Within r²SCAN, InAlN$_{2}$ (Pmn2$_{1}$) (uniaxially strained by +1.6% along [010]) is found to have a longest N–X distance (X = first-shell neighbor) of 2.186 angstrom and an average Poisson strain of -0.499 %.

GaAl$_{2}$B$_{2}$N$_{5}$ (Imm2) was studied in r²SCAN, where its longest N–X distance (X = first-shell neighbor) equals 1.925 angstrom.

Within r²SCAN, Al$_{4}$NAs$_{3}$ (Amm2) is found to have a longest N–X distance (X = first-shell neighbor) of 2.181 angstrom.

Within r2SCAN+D3(BJ), N$_{2}$S$_{3}$O (Cc) (at 4 GPa) is found to have a longest N–X distance (X = first-shell neighbor) of 1.628 angstrom and a dilatation ΔV/V of -16.66 %.

YMoN$_{3}$ (Ama2) (ε$_{biax}$ = +0.75% in the (010) plane) was studied in r²SCAN, where its longest N–X distance (X = first-shell neighbor) equals 2.132 angstrom and its relative change in the (010) interplanar spacing equals -0.729 %.

AgNCO (Cmcm) (+1.6% biaxial strain in the (010) plane) was studied in r2SCAN+D3(BJ), where its longest N–X distance (X = first-shell neighbor) equals 1.230 angstrom.

GaAl2N3 (Imm2) (at 20 GPa) was studied in r²SCAN, where its longest N–X distance (X = first-shell neighbor) equals 1.904 angstrom and its dilatation ΔV/V equals -7.920 %.

CaC2N2Se2 (C2/c) (+1.2% uniaxial strain along [010]) was studied in HSE06, where its longest N–X distance (X = first-shell neighbor) equals 1.171 angstrom.

Y$_{2}$ScInN$_{4}$ (Cmmm) (ε$_{biax}$ = -2.4% in the (001) plane) was studied in r²SCAN, where its longest N–X distance (X = first-shell neighbor) equals 2.413 angstrom and its relative change in the (001) interplanar spacing equals 1.330 %.

Ga2NSb (Pmc21) (at 2 GPa) was studied in r²SCAN, where its longest N–X distance (X = first-shell neighbor) equals 2.068 angstrom and its dilatation ΔV/V equals -2.122 %.

RuNO2F6 (Cmmm) (at 1.5 GPa) was studied in r2SCAN+D3(BJ), where its longest N–X distance (X = first-shell neighbor) equals 1.114 angstrom and its dilatation ΔV/V equals -6.225 %.

Within rVV10, CH$_{2}$N$_{4}$ (P1) (at 6 GPa) is found to have a longest N–X distance (X = first-shell neighbor) of 1.363 angstrom and a dilatation ΔV/V of -18.37 %.

B2NP (Pmn21) (at 3 GPa) was studied in r²SCAN, where its longest N–X distance (X = first-shell neighbor) equals 1.714 angstrom and its dilatation ΔV/V equals -1.276 %.